Task: estimate the r2SCAN result for a (001)-oriented Sr4Sn3O10 surface (space group #139) (top layer O, then Sr).
Answer: surface formation energy 0.86 J/m2

Q: What does r2SCAN give for the (101) surface of Sc4Mg3Ni (space group P4/mmm) (ending in half a plane of Mg over Sc and Mg)?
A: The surface formation energy is 1.35 J/m2.

Task: estimate the r²SCAN+U result for a (01-1)-oriented Ca2Fe3O8 surface (space group #2) (top layer O, then O and Ca).
Answer: surface formation energy 1.01 J/m2

Task: estimate the r2SCAN result for a (101)-oriented FePt4 surface (space group #87) (top layer half a plane of Fe, then Pt).
Answer: surface formation energy 1.97 J/m2

Q: What does r²SCAN+rVV10 give for a (110)-oriented Ba3Sb2O surface (space group #55) (top layer Ba, then O)?
A: The surface formation energy is 0.74 J/m2.

Q: What does r2SCAN give for a (100)-oriented Hf2Al3 surface (space group #43) (top layer HfAl, then Al)?
A: The surface formation energy is 1.92 J/m2.

Task: estimate the r2SCAN result for the (011) surface of KAuO2 (space group Pmmm) (ending in O over KAu).
Answer: surface formation energy 0.31 J/m2

Q: What does r2SCAN give for a (011)-oriented DyAgSe2 surface (space group #19) (top layer Ag, then Se)?
A: The surface formation energy is 0.51 J/m2.

Task: estimate the r2SCAN result for a (100)-oriented Tb2MgGe2 surface (space group #127) (top layer half a plane of Mg, then Ge).
Answer: surface formation energy 1.29 J/m2

Q: What does r2SCAN give for the (0001) surface of NaSnS2 (space group R-3m) (ending in half a plane of Na over S)?
A: The surface formation energy is 0.55 J/m2.

Task: estimate the r2SCAN result for a (10-14)-oriented Zr5C4 surface (space group #166) (top layer Zr (out of ZrC), then C (out of ZrC), Zr (out of ZrC), C (out of ZrC) and Zr).
Answer: surface formation energy 2.16 J/m2

Q: What does r²SCAN+U give for a (001)-oriented NiSb2F8 surface (space group #15) (top layer F, then F)?
A: The surface formation energy is 0.27 J/m2.

Q: What does r²SCAN+U give for the (10-1) surface of ZnNi9O10 (space group P-1) (ending in 2 O (out of Ni2O2) over 2 Ni (out of Ni2O2), Ni2O2 and ZnNiO2)?
A: The surface formation energy is 2.35 J/m2.

Experiment gives MgAl2O4 (spinel, Fd-3m) a mean surface energy of 1.8 J/m² (surface enthalpy, average over faces, derived indirectly, oxide melt solution calorimetry).
Q: What does r2SCAN give for a (11-20)-oriented MgAl2O4 surface (space group #156) (top layer half a plane of AlO2, then MgAlO2)?
A: The surface formation energy is 2.14 J/m2.

Q: What does r2SCAN give for the (001) surface of W3O7(PO4) (space group #19) (top layer O, then P, O, O, O, W, O, O, WO, O, O, O, W, O, O, W, O, O, O, WO, O, O, W, O, O, O, P, O, O, P, O, O, O, W, O, O, WO, O, O and WO)?
A: The surface formation energy is 0.96 J/m2.

Q: What does r2SCAN give for a (010)-oriented ε1-Cu3Ge surface (top layer half a plane of CuGe, then 2 Cu)?
A: The surface formation energy is 1.26 J/m2.

Task: estimate the r2SCAN result for a (101)-oriented FeCuSb surface (space group #129) (top layer Cu, then Fe).
Answer: surface formation energy 1.19 J/m2

Q: What does r2SCAN give for a (001)-oriented Ca3MgO4 surface (space group #47) (top layer half a plane of CaO, then Ca)?
A: The surface formation energy is 1.21 J/m2.

Task: estimate the r2SCAN result for a (001)-oriented CaNi2As2 surface (space group #139) (top layer half a plane of Ca, then As).
Answer: surface formation energy 0.88 J/m2

Task: estimate the r2SCAN result for the (10-10) surface of C14 Laves phase NbFe2 (space group P63/mmc) (ending in Nb2Fe over 2 Fe).
Answer: surface formation energy 2.64 J/m2

Task: estimate the r²SCAN+U+rVV10 result for the (0001) surface of CdI2-type VI2 (space group P-3m1) (ending in I over V).
Answer: surface formation energy 0.11 J/m2

Task: estimate the r²SCAN+rVV10 result for a (0001)-oriented Sn3As2Se6 surface (space group #147) (top layer Sn, then 3 Se).
Answer: surface formation energy 0.33 J/m2

Q: What does r2SCAN give for a (100)-oriented Cr3Ir surface (space group #223) (top layer half a plane of Cr, then Cr2Ir)?
A: The surface formation energy is 2.52 J/m2.

Q: What does r2SCAN give for a (010)-oriented Ba3Pt2O7 surface (space group #9) (top layer BaO, then BaPt)?
A: The surface formation energy is 0.73 J/m2.